Simulation summary

PbPdO2 (space group Imma) by r2SCAN with spin–orbit coupling (remark: The undoped crystal's own electrons and holes change the coefficient by 10 μV/K or more up to 10¹⁹ per cm³ at 300 K, up to 10²⁰ at 600 K and up to 10²⁰ at 900 K, and the second set's often at heavier doping and lower temperature too. Those values hang on the overlap, and on giving electrons and holes the same relaxation time. r2SCAN can close a real gap. HSE06 gives these bands a gap of 0.94 eV) => undoped carriers of each sign (300 K) 1.2e+19 per cm³, undoped carriers of each sign (600 K) 3.5e+19 per cm³, undoped carriers of each sign (900 K) 7.2e+19 per cm³
Cu$_3$TaTe$_2$Se$_2$ (space group #35), calculated at 600 K by r2SCAN+rVV10 => frequency below which heat is carried in 100 nm grains (50%) 38 cm-1, frequency below which heat is carried in 100 nm grains (90%) 64 cm-1
SrPtTeO$_6$ (space group #149), calculated at 600 K by r²SCAN => frequency below which heat is carried in 100 nm grains (50%) 79 cm-1, frequency below which heat is carried in 100 nm grains (90%) 210 cm-1
La$_3$AuO$_6$ (space group #10) by r²SCAN => highest polar longitudinal frequency 660 cm-1
MnAl$_2$TiO$_6$ (space group #146), calculated at 300 K by r2SCAN+U => lattice thermal conductivity 10 W/(m K), isotopically pure lattice thermal conductivity 10 W/(m K), lattice thermal conductivity in 100 nm grains 5.9 W/(m K), lattice thermal diffusivity 3.3 mm²/s, isochoric heat capacity 3.08 MJ/(m³ K), heat capacity weighted anharmonic linewidth percent of frequency 1.7
Rb$_2$S$_2$ (space group #71), calculated at 300 K by r2SCAN+rVV10 => median free path (heat carriers) 29 nm, median speed (heat carriers) 1.8 km/s, median lifetime (heat carriers) 15 ps
Sr2MgWO6 (space group I4/m) by r²SCAN => band gap's slope at 300 K (by thermal expansion) -0.07 meV/K, band gap's zero point shift (by thermal expansion) -14 meV, band gap's shift at 300 K (by thermal expansion) -29 meV
Zn$_2$HfO$_4$ (space group #12), conduction-band electrons by HSE06 with spin–orbit coupling => highest power factor over relaxation time (300 K) 2.5 ×10¹⁰ W/(m K² s), highest power factor over relaxation time (600 K) 7.0 ×10¹⁰ W/(m K² s), highest power factor over relaxation time (900 K) 13 ×10¹⁰ W/(m K² s)